Computed values

Calculations on SnPbSeTe (space group R-3m, rhombohedral) with r²SCAN yield a computed VBM–CBM gap of 0.3 eV.